Calculated properties

rev-vdW-DF2//r2SCAN+rVV10 gives the etch step (*O)2SiF2 + HF(g) → (*O)SiF3 + *OH (HF breaking the Si-O back bond; once the site has reacted with 1 HF) on α-SiO2 (quartz) (10-10) with 7.6 vicinal Si–OH per nm² (1.31 nm² cell) (remark: r2SCAN+rVV10 missed its lab check on barriers) an energy barrier from the adsorbed reactants to the transition state of 1.50 eV, a ΔE‡ measured from the separated reactants of 0.78 eV and an Ea (reverse) of 1.09 eV.